Within PBE, NiPd (Pmmn) is found to have a longitudinal sound speed in the polycrystalline material of 4.964 km/s, a polycrystalline transverse sound velocity of 2.396 km/s and a Debye temperature (elastic) of 338.5 K.